DFT results

- Bi4SnSiO10 (Cm): SCAN (remark: doubtful: it includes the strain energy of another functional's geometry) formation energy referenced to the Cmc21 phases of Bi2SiO5 and Bi2SnO5 6.501 meV atom⁻¹